First-principles data

- Ru (space group P63/mmc), free-standing 0.61 nm diameter [10-10] nanowire, 10 atoms per repeat: RPBE on rescaled r2SCAN geometries (remark: functionals differ widely on its moments) highest atom-resolved magnetic moment 0.60 μ_B, min. on-site moment μ_min (negative if antiparallel to μ_max) -0.04 μ_B, net total of the atom-resolved magnetic moments (10-atom cell) 2.64 μ_B
- AlRu (space group Pm3̄m), freestanding nanowire (growth direction [100], diameter 1.47 nm), Al₁₉Ru₁₉ per period, 38 atoms in total: RPBE on rescaled r2SCAN geometries (remark: functionals differ widely on its moments; another spin state competes) highest atom-resolved magnetic moment 0.30 μ_B, min. on-site moment μ_min (negative if antiparallel to μ_max) 0.00 μ_B, net total of the atom-resolved magnetic moments (38-atom cell) 1.57 μ_B
- Rh (space group Fm3̄m), freestanding 2.29-nm-thick (110)-oriented thin film, 17 ML thick: DFT (r2SCAN) (remark: magnetic here, unlike the bulk, perhaps spuriously; functionals differ widely on its moments) highest atom-resolved magnetic moment 0.77 μ_B, min. on-site moment μ_min (negative if antiparallel to μ_max) -0.02 μ_B, net total of the atom-resolved magnetic moments (17-atom cell) 2.56 μ_B
- Ir (space group Fm3̄m), freestanding nanowire (growth direction [100], diameter 0.65 nm), 9 atoms/cell: DFT (r2SCAN) (remark: magnetic here, unlike the bulk, perhaps spuriously; functionals differ widely on its moments; its moments gain little, and may vanish with more k-points; a lower magnetic state may have been missed) highest atom-resolved magnetic moment 0.88 μ_B, min. on-site moment μ_min (negative if antiparallel to μ_max) -0.51 μ_B, net total of the atom-resolved magnetic moments (9-atom cell) 2.33 μ_B
- AsNb (space group I4₁md), freestanding 2.36-nm-thick (001)-oriented thin film, thickness: 16 atomic layers, surfaces: nonequivalent, top termination: Nb: RPBE on rescaled r2SCAN geometries highest atom-resolved magnetic moment 1.03 μ_B, min. on-site moment μ_min (negative if antiparallel to μ_max) -0.03 μ_B, net total of the atom-resolved magnetic moments (16-atom cell) 1.05 μ_B
- AlCo (space group Pm3̄m), freestanding nanowire (growth direction [110], diameter 0.46 nm), Al₃Co₃ per period, 6 atoms in total: r2SCAN on rescaled PBEsol geometries (remark: partly reconstructed from the ideal cut) highest atom-resolved magnetic moment 1.85 μ_B, min. on-site moment μ_min (negative if antiparallel to μ_max) -0.06 μ_B, net total of the atom-resolved magnetic moments (6-atom cell) 4.35 μ_B
- AlN (space group P6₃mc), (101̄0) cleavage through a layer of interstitial H, wurtzite, 3.24 H atoms/nm² (1 per 2 primitive surface cells), charge-neutral supercell, cleaved across an interlayer spacing of 1.79 Å, both faces terminated by Al and N: DFT (r2SCAN) maximum atomic moment m_max at a rigid cleavage opening of 0.25 Å 0.30 μ_B, maximum atomic moment m_max at a rigid cleavage opening of 0.45 Å 0.29 μ_B, maximum atomic moment m_max at a rigid cleavage opening of 0.65 Å 0.28 μ_B, maximum atomic moment m_max at a rigid cleavage opening of 0.9 Å 0.26 μ_B, maximum atomic moment m_max at a rigid cleavage opening of 1.4 Å 0.23 μ_B, maximum atomic moment m_max at a rigid cleavage opening of 2.2 Å 0.19 μ_B
- TaN (space group P-6m2), free-standing 1.23 nm diameter [10-10] nanowire, 56 atoms per repeat, as Ta28N28: PBEsol on rescaled r2SCAN geometries highest atom-resolved magnetic moment 0.14 μ_B, min. on-site moment μ_min (negative if antiparallel to μ_max) -0.06 μ_B, net total of the atom-resolved magnetic moments (56-atom cell) 0.46 μ_B
- Co (space group Fm-3m), free-standing 0.8 nm thick (111) film, 4 atomic layers: RPBE on rescaled PBEsol geometries (remark: a lower magnetic state may have been missed) highest atom-resolved magnetic moment 1.74 μ_B, min. on-site moment μ_min (negative if antiparallel to μ_max) 1.70 μ_B, net total of the atom-resolved magnetic moments (4-atom cell) 6.88 μ_B
- Al₃V (space group I4/mmm), cleavage along the (001) plane, D022 structure, cut between atomic planes 2.06 Å apart, with Al outermost on one side and V and Al on the other: DFT (r2SCAN) (remark: r2SCAN probably overstates the clean faces' magnetism) maximum atomic moment m_max at a rigid cleavage opening of 1.9 Å 1.32 μ_B, maximum atomic moment m_max at a rigid cleavage opening of 2.6 Å 1.37 μ_B, maximum atomic moment m_max at a rigid cleavage opening of 3.6 Å 1.37 μ_B, largest local moment μ_max in the unrelaxed, widely separated halves 1.36 μ_B
- Ta (space group Im3̄m), freestanding nanowire (growth direction [111], diameter 1.24 nm), 19 atoms/cell: RPBE on rescaled r2SCAN geometries (remark: functionals differ widely on its moments) highest atom-resolved magnetic moment 0.00 μ_B
- MoP (space group P6̄m2), freestanding nanowire (growth direction [0001], diameter 0.76 nm), Mo₅P₅ per period, 10 atoms in total: RPBE on rescaled r2SCAN geometries (remark: functionals differ widely on its moments) highest atom-resolved magnetic moment 0.14 μ_B, min. on-site moment μ_min (negative if antiparallel to μ_max) 0.00 μ_B, net total of the atom-resolved magnetic moments (10-atom cell) 0.24 μ_B
- AlRh (space group Pm3̄m), freestanding 1.05-nm-thick (110)-oriented thin film, 5 atomic planes, ordered array of 8 N adatoms per nm² on the upper surface: PBEsol on rescaled r2SCAN geometries (remark: functionals differ widely on its moments) highest atom-resolved magnetic moment 0.00 μ_B
- CoSi (space group P2₁3), freestanding nanowire (growth direction [110], diameter 0.42 nm), Co₄Si₄ per period, 8 atoms in total: RPBE on rescaled r2SCAN geometries (remark: partly reconstructed from the ideal cut; another spin state competes) highest atom-resolved magnetic moment 1.60 μ_B, min. on-site moment μ_min (negative if antiparallel to μ_max) -0.01 μ_B, net total of the atom-resolved magnetic moments (8-atom cell) 5.57 μ_B
- NbP (space group I41md), free-standing 0.66 nm thick (112) film, 6 atomic layers, unlike faces with the top one Nb-terminated: DFT (r2SCAN) (remark: magnetic here, unlike the bulk, perhaps spuriously; functionals differ widely on its moments) highest atom-resolved magnetic moment 0.83 μ_B, min. on-site moment μ_min (negative if antiparallel to μ_max) -0.03 μ_B, net total of the atom-resolved magnetic moments (12-atom cell) 2.82 μ_B
- Nb (space group Im3̄m), freestanding nanowire (growth direction [111], diameter 1.73 nm), 37 atoms/cell: PBEsol on rescaled r2SCAN geometries (remark: functionals differ widely on its moments; its moments gain little, and may vanish with more k-points) highest atom-resolved magnetic moment 0.00 μ_B
- AlNi (space group Pm3̄m), freestanding nanowire (growth direction [110], diameter 1.15 nm), Al₁₈Ni₁₈ per period, 36 atoms in total: DFT (r2SCAN) (remark: magnetic here, unlike the bulk, perhaps spuriously; functionals differ widely on its moments; its moments gain little, and may vanish with more k-points) highest atom-resolved magnetic moment 0.22 μ_B, min. on-site moment μ_min (negative if antiparallel to μ_max) 0.00 μ_B, net total of the atom-resolved magnetic moments (36-atom cell) 0.47 μ_B
- Os (space group P63/mmc), free-standing 0.41 nm thick (11-20) film, 3 atomic layers: PBEsol on rescaled r2SCAN geometries (remark: functionals differ widely on its moments) highest atom-resolved magnetic moment 0.00 μ_B
- NTi (space group Fm3̄m), freestanding nanowire (growth direction [110], diameter 0.49 nm), Ti₃N₃ per period, 6 atoms in total: DFT (r2SCAN) (remark: magnetic here, unlike the bulk, perhaps spuriously) highest atom-resolved magnetic moment 0.50 μ_B, min. on-site moment μ_min (negative if antiparallel to μ_max) -0.04 μ_B, net total of the atom-resolved magnetic moments (6-atom cell) 0.95 μ_B
- Fe (space group Im-3m), cleavage on the (110) plane, cut between atomic planes 1.97 Å apart: DFT (PBEsol) maximum atomic moment m_max at a rigid cleavage opening of 1.4 Å 2.44 μ_B, maximum atomic moment m_max at a rigid cleavage opening of 1.9 Å 2.45 μ_B, maximum atomic moment m_max at a rigid cleavage opening of 2.6 Å 2.45 μ_B, maximum atomic moment m_max at a rigid cleavage opening of 3.6 Å 2.44 μ_B, largest local moment μ_max in the unrelaxed, widely separated halves 2.43 μ_B
- Mo (space group Im-3m), free-standing 0.44 nm diameter [100] nanowire, 3 atoms per repeat: RPBE on rescaled r2SCAN geometries (remark: partly reconstructed from the ideal cut) highest atom-resolved magnetic moment 0.09 μ_B, min. on-site moment μ_min (negative if antiparallel to μ_max) -0.04 μ_B, net total of the atom-resolved magnetic moments (3-atom cell) 0.14 μ_B
- CW (space group P6̄m2), freestanding nanowire (growth direction [0001], diameter 1.06 nm), W₁₂C₁₂ per period, 24 atoms in total: RPBE on rescaled r2SCAN geometries (remark: functionals differ widely on its moments) highest atom-resolved magnetic moment 0.09 μ_B, min. on-site moment μ_min (negative if antiparallel to μ_max) -0.09 μ_B, net total of the atom-resolved magnetic moments (24-atom cell) 0.00 μ_B
- NiSi (space group Pnma), free-standing 0.64 nm diameter [100] nanowire, 14 atoms per repeat, as Ni7Si7: DFT (r2SCAN) (remark: partly reconstructed from the ideal cut; magnetic here, unlike the bulk, perhaps spuriously; functionals differ widely on its moments; another spin state competes) highest atom-resolved magnetic moment 0.14 μ_B, min. on-site moment μ_min (negative if antiparallel to μ_max) 0.00 μ_B, net total of the atom-resolved magnetic moments (14-atom cell) 0.56 μ_B
- NZr (space group Fm3̄m), freestanding 0.49-nm-thick (110)-oriented thin film, 3 ML thick: RPBE on rescaled r2SCAN geometries highest atom-resolved magnetic moment 0.20 μ_B, min. on-site moment μ_min (negative if antiparallel to μ_max) -0.02 μ_B, net total of the atom-resolved magnetic moments (6-atom cell) 0.35 μ_B